First-principles data

[r2SCAN, of the electrons alone, at long wavelengths] ClNa3S (space group P63mc, No. 186): birefringence = 0.019, refractive index = 1.623
[r2SCAN, of the electrons alone, at long wavelengths] Li3LuF6 (space group C2): birefringence = 0.034, refractive index = 1.427
[r2SCAN, of the electrons alone, at long wavelengths] CsHgScSe3 (space group Pnma): birefringence = 0.654, refractive index = 2.519
[r2SCAN, of the electrons alone, at long wavelengths] cubic CaZrF6 (space group Fm-3m): birefringence = 0.000, refractive index = 1.379
[r2SCAN, of the electrons alone, at long wavelengths] Ba2Se4Zr (space group I4/mmm, No. 139): birefringence = 0.223, refractive index = 2.766
[r2SCAN, of the electrons alone] TlICl2 (space group R-3m): birefringence = 0.503, refractive index = 2.158
[r2SCAN, of the electrons alone, at long wavelengths] Cl6Cs2LiSc (space group Fm-3m, No. 225): birefringence = 0.000, refractive index = 1.741
[r2SCAN, of the electrons alone, at long wavelengths] CsPd2Se3 (space group R-3m, No. 166): birefringence = 1.403, refractive index = 3.165
[r2SCAN, of the electrons alone, at long wavelengths] Cs3O4Sb (space group Pnma, No. 62): birefringence = 0.006, refractive index = 1.697
[r2SCAN, of the electrons alone, at long wavelengths] C2CaN2S2 (space group C2/c, No. 15): birefringence = 0.344, refractive index = 1.897
[r2SCAN, of the electrons alone, at long wavelengths] NaCl-type AgI: birefringence = 0.000, refractive index = 2.570 [lab value: AgI (iodargyrite, P63mc): refractive index 2.21 (at 589 nm); AgI (iodyrite, P63mc): size of the birefringence 0.01 (single crystal, at 589 nm)]
[r2SCAN, of the electrons alone, at long wavelengths] BrCd2Cl4Li (space group R3m, No. 160): birefringence = 0.144, refractive index = 1.776